Simulation summary

formula & space group & case & theory & remark & result \\
\hline
CaCu2GeS4 & I-42m & (100) surface, 8.7 Å film & hybrid DFT (HSE06) & - & EA 3.6 eV \\
monoclinic Sc$_{4}$As$_{2}$SeS & P2/m, no. 10 & chlorine atom occupying a sulfur lattice site, 1/4 substitution & r2SCAN-L & - & density of states within about 0.4 eV of the Fermi energy 0.463 states/eV per atom \\
tetragonal Ni$_{5}$AlAs & P4/mmm, no. 123 & neutral nickel vacancy defect (10-fold site), simulation box of 28 atoms & TASK & - & density of states within about 0.4 eV of the Fermi energy 0.367 states/eV per atom \\
FeAs4 & C2/m & (001) surface, 9.3 Å film & MACE-MPA-0 (machine-learned potential) & - & surface energy 0.9 J m⁻² \\
tetragonal RhPd$_{4}$Ni$_{4}$ & I4/mmm, no. 139 & (110)-oriented surface, 11.2 Å thick film & DFT (r2SCAN) & doubtful & spin polarization near the Fermi level -64.91 % \\
rhombohedral Sc$_{3}$S$_{2}$ & R-3c, no. 167 & - & SevenNet-0 (machine-learned potential) & without LO-TO splitting & highest Γ-point phonon frequency 299 cm^-1 \\
orthorhombic LaPTe & Pnma, no. 62 & (010)-oriented surface, 8.0 Å thick film & r2SCAN+D4 & - & surface energy 0.8 J m⁻² \\
orthorhombic AlInS$_{2}$ & Pmn2$_{1}$, no. 31 & - & DFT (PBEsol) & - & heat of formation -0.7 eV/atom \\
CuIrS2 & P21/m & (100) surface, 11.8 Å film & DFT (r2SCAN) & doubtful: it includes the strain energy of another functional's geometry & surface energy 0.7 J m⁻² \\
monoclinic In$_{6}$P$_{5}$As & Pm, no. 6 & - & WC & - & calculated maximum gap around the Fermi energy 0.284 eV; calculated HOMO-LUMO energy gap ΔE$_{HL}$ 0.284 eV \\
tetragonal Sr$_{2}$MnO$_{3}$Cl & P4/nmm, no. 129 & (100)-oriented surface, 3.9 Å thick film & hybrid DFT (HSE06) & - & total magnetic moment per atom 0.6 μB per atom \\
monoclinic ZrMoSe$_{4}$ & Cm, no. 8 & 2D sheet, 1-layer slab & rVV10 & - & ionization energy 5.9 eV \\